Compound & Space group & Functional & G-modulus [GPa] & Young modulus [GPa] \\
\hline
triclinic Zr$_7$N$_8$ & P$\bar{1}$ & r²SCAN+rVV10 & 156 & 384 \\